Simulation summary

With r²SCAN+rVV10, we obtain for a (001) MgO/CaO superlattice in the rock-salt structure (2/2 cation monolayers per period, no external stress, P4/nmm phase, a ≤ b in pseudocubic notation) (remark: this method missed its lab check) a polar soft-mode frequency ωSM along a of 112 cm^-1, a soft TO mode frequency for E ∥ b of 112 cm^-1, a frequency of the c-polarised soft phonon of 295 cm^-1, a relative weight of the soft mode in the phonon part of the permittivity (E ∥ a) of 0.92, a b-axis soft-mode contribution normalized to the b-axis ionic dielectric constant of 0.92 and a soft-mode fraction of the ionic dielectric tensor component ε_ion,cc of 0.27.

Calculations on rutile-phase TiO2 containing 1 W in place of Ti and 2 N in place of O per 8 formula units (lowest-energy arrangement identified, zero stress, space group Cm (No. 8), axes of the ideal rutile cell with a ≤ b) with PBEsol (remark: the same calculation in r2SCAN+rVV10 missed its lab check; the cell is polar, so this may be a frozen ferroelectric's response; undoped rutile TiO2 comes out much too soft) yield a polar soft-mode frequency ωSM along a of 44 cm^-1, a soft TO mode frequency for E ∥ b of 44 cm^-1, a frequency of the c-polarised soft phonon of 60 cm^-1, a relative weight of the soft mode in the phonon part of the permittivity (E ∥ a) of 0.37, a b-axis soft-mode contribution normalized to the b-axis ionic dielectric constant of 0.37 and a soft-mode fraction of the ionic dielectric tensor component ε_ion,cc of 0.31.

Calculations on perovskite-structured LaScO3 ((001) epitaxial film at a biaxial misfit strain of +2%, P21/m phase, pseudocubic axes chosen so that a ≤ b) with LDA (remark: the same calculation in r2SCAN+rVV10 missed its lab check; r2SCAN+rVV10 missed a lab check of how strain shifts anatase's soft mode) yield a polar soft-mode frequency ωSM along a of 151 cm^-1, a soft TO mode frequency for E ∥ b of 128 cm^-1, a frequency of the c-polarised soft phonon of 151 cm^-1, a relative weight of the soft mode in the phonon part of the permittivity (E ∥ a) of 0.38, a b-axis soft-mode contribution normalized to the b-axis ionic dielectric constant of 0.57 and a soft-mode fraction of the ionic dielectric tensor component ε_ion,cc of 0.23.

Calculations on perovskite-structured BaZrO3 (coherently strained (111) film, biaxial ε∥ = -2%, P-1 symmetry, referred to pseudocubic axes with c ≥ b ≥ a) with r²SCAN+rVV10 (remark: this method missed its lab check; its symmetry isn't settled; r2SCAN+rVV10 missed a lab check of how strain shifts anatase's soft mode) yield a polar soft-mode frequency ωSM along a of 116 cm^-1, a soft TO mode frequency for E ∥ b of 116 cm^-1, a frequency of the c-polarised soft phonon of 134 cm^-1, a relative weight of the soft mode in the phonon part of the permittivity (E ∥ a) of 0.25, a b-axis soft-mode contribution normalized to the b-axis ionic dielectric constant of 0.15 and a soft-mode fraction of the ionic dielectric tensor component ε_ion,cc of 0.27.

With r²SCAN+rVV10, we obtain for Hf-doped SrTiO3 perovskite (1 Hf replacing Ti per 4 f.u.) (pseudomorphic (001) film on SrRuO3, P4 phase, pseudocubic frame with a ≤ b) (remark: this method missed its lab check; functionals give different space groups; for one orientation of the dopants; the cell is polar, so this may be a frozen ferroelectric's response; r2SCAN+rVV10 missed a lab check of how strain shifts anatase's soft mode; omits the quantum motion that keeps real SrTiO3 non-polar) a polar soft-mode frequency ωSM along a of 41 cm^-1, a soft TO mode frequency for E ∥ b of 41 cm^-1, a frequency of the c-polarised soft phonon of 168 cm^-1, a relative weight of the soft mode in the phonon part of the permittivity (E ∥ a) of 0.27, a b-axis soft-mode contribution normalized to the b-axis ionic dielectric constant of 0.27 and a soft-mode fraction of the ionic dielectric tensor component ε_ion,cc of 0.29.

Calculations on r-TiO2 (rutile phase) ((100) film at -3% biaxial strain, space group Pnnm, the ideal rutile cell's axes) with r²SCAN+rVV10 (remark: this method missed its lab check; r2SCAN+rVV10 missed a lab check of how strain shifts anatase's soft mode; undoped rutile TiO2 comes out much too soft) yield a polar soft-mode frequency ωSM along a of 130 cm^-1, a soft TO mode frequency for E ∥ b of 163 cm^-1, a frequency of the c-polarised soft phonon of 180 cm^-1, a relative weight of the soft mode in the phonon part of the permittivity (E ∥ a) of 0.98, a b-axis soft-mode contribution normalized to the b-axis ionic dielectric constant of 0.96 and a soft-mode fraction of the ionic dielectric tensor component ε_ion,cc of 1.

Calculations on perovskite-structured CaTiO3 (coherent (001) film in the Pm phase at -2% in-plane strain, pseudocubic axes chosen so that a ≤ b) with LDA (remark: the same calculation in r2SCAN+rVV10 missed its lab check; the cell is polar, so this may be a frozen ferroelectric's response; r2SCAN+rVV10 missed a lab check of how strain shifts anatase's soft mode) yield a polar soft-mode frequency ωSM along a of 205 cm^-1, a soft TO mode frequency for E ∥ b of 157 cm^-1, a frequency of the c-polarised soft phonon of 114 cm^-1, a relative weight of the soft mode in the phonon part of the permittivity (E ∥ a) of 0.63, a b-axis soft-mode contribution normalized to the b-axis ionic dielectric constant of 0.26 and a soft-mode fraction of the ionic dielectric tensor component ε_ion,cc of 0.81.

Calculations on perovskite SrTiO3 with 6 Ca for Sr in 8 formula units (one quasi-random cell, stress-free, space group P42mc, pseudocubic axes a ≤ b ≤ c) with LDA (remark: the same calculation in r2SCAN+rVV10 missed its lab check; the perovskite cell's tilts and polarity may come from its cation order; the cell is polar, so this may be a frozen ferroelectric's response; omits the quantum motion that keeps real SrTiO3 non-polar) yield a polar soft-mode frequency ωSM along a of 91 cm^-1, a soft TO mode frequency for E ∥ b of 91 cm^-1, a frequency of the c-polarised soft phonon of 99 cm^-1, a relative weight of the soft mode in the phonon part of the permittivity (E ∥ a) of 0.47, a b-axis soft-mode contribution normalized to the b-axis ionic dielectric constant of 0.47 and a soft-mode fraction of the ionic dielectric tensor component ε_ion,cc of 0.37.